First-principles data

With HSEsol, we obtain for CdAl4As2P2S (space group Pm) a theoretical energy band gap of 2.04 eV.

With DFT (PBEsol), we obtain for ZnLuAlSe4 (space group I-4) (external pressure of 4 GPa) a mean atomic volume of 21.4 Å^3/atom.

Calculations on WCoRu3 (space group Cm) with PET-OMat-S (machine-learned potential) yield a G_VRH of 139.8 GPa, a Young's modulus E in the Hill approximation of 357.1 GPa, a νH of 0.277, a polycrystalline P-wave velocity of 5.838 km s⁻¹, a polycrystalline shear wave velocity of 3.243 km s⁻¹ and a Debye temperature ΘD from the average sound velocity of 450.1 K.

Calculations on Nb3MoRu2 (space group P4/mmm) (under biaxial strain of -2% in the (001) plane) with BEEF-vdW yield a mean atomic volume of 16.0 Å^3/atom.

Calculations on BaRhWO6 (space group P312) with DFT (PBEsol) yield a ΔEf of -1.99 eV per atom.

Calculations on pyrite-type GeN2 (uniaxially strained by -3% along [111]) with DFT (PBEsol) (remark: doubtful) yield a harmonic mean of the directional hole effective masses of 0.488 m_0.

With hybrid DFT (HSE06), we obtain for Mg2CdS2Te (space group Cmc2_1) a crystal density of 3.681 g/cm^3, a mean distance to the closest neighbouring atom of 2.530 Å, a lattice parameter along the a axis of 12.78 Å, a b lattice parameter of 7.285 Å, a lattice parameter c of 6.835 Å and a mean bond length between the Cd site and its 4 nearest neighbours of 2.702 Å.

With hybrid DFT (HSE06), we obtain for Y3Ga3Zn2N2 (space group R-3m) a ΔEf of -0.42 eV per atom.